DFT results

Cu substituting for Si at the (112)[1-10] symmetric tilt grain boundary in C11b MoSi2, 1.22 solute atoms per nm² by DFT-PBEsol (remark: not checked against measurements) => lowest segregation energy relative to the same kind of site in bulk MoSi2 (negative if bound) -0.63 eV